First-principles data

SrMg2As2 (P-3m1) by derived from HSE06, and from the study of doping limits (r²SCAN+rVV10, against HSE06's band edges) → span between the two doping limits 2.59 eV
GaSmTe2 (P2_1/m) by derived from HSE06, and from the study of doping limits (r²SCAN+rVV10, against HSE06's band edges) → span between the two doping limits 0.91 eV
RhAs2 (P2_1/c) by derived from HSE06, and from the study of doping limits (r²SCAN, against HSE06's band edges) → span between the two doping limits 2.56 eV
Cu2CaO4 (I4_1/a) by derived from HSE06, and from the study of doping limits (r²SCAN, against HSE06's band edges) → span between the two doping limits 3.28 eV
ordered In0.75Al0.25Sb (P-43m) by derived from HSE06, and from the study of doping limits (r²SCAN+rVV10, against HSE06's band edges) → span between the two doping limits 1.76 eV
AlIn2N3 (Cmc2_1) by derived from HSE06, and from the study of doping limits (r²SCAN, against HSE06's band edges) → span between the two doping limits 3.66 eV
SbAs3Te6 (P2_1/m) by derived from HSE06, and from the study of doping limits (r²SCAN+rVV10, against HSE06's band edges) → span between the two doping limits 0.48 eV
Sn3BaO4 (P-62c) by derived from HSE06, and from the study of doping limits (r²SCAN, against HSE06's band edges) → span between the two doping limits 1.83 eV